Calculated properties

CuAu₃Ga₃AlTe₈ [P4̄]
functional: HSE06
calculated energy band gap: 0.80 eV

rhombohedral BS
functional: HSE06
calculated energy band gap: 2.95 eV
expt.: optical gap = 3.1 eV (rhombohedral (r-BS), powder, absorption onset at 400 nm, p-type, UV-vis absorption)

CuAl₂Si₂As₅ [C2]
functional: HSE06
calculated energy band gap: 1.36 eV

Li₂CuSb [P4/nmm]
functional: HSE06
calculated energy band gap: 0.81 eV

HfGaSb [P4/nmm]
functional: r2SCAN+rVV10
calculated energy band gap: 0.00 eV

SiO(SO₃) [Pnma]
functional: HSE06
calculated energy band gap: 6.69 eV

K₂ZrO₃ [Cmc2₁]
functional: r2SCAN
calculated energy band gap: 4.37 eV

Li₂₄B₃As₃(PO₄)₈ [P321]
functional: HSE06
calculated energy band gap: 1.19 eV